{"compound": "Pb2Zn2Se3Te", "space_group": "C2", "method": "PBE0", "calculated smallest direct gap [eV]": 2.420}
{"compound": "RuSbZr", "space_group": "P31m", "method": "DFT (PBEsol)", "enthalpy of formation [eV/atom]": -0.59}